DFT results

Within r2SCAN+D3(BJ), S3SeW2 (space group #160) (R3m ordering, 5% unlike pairs) is found to have a ΔHf of -0.9 eV atom⁻¹.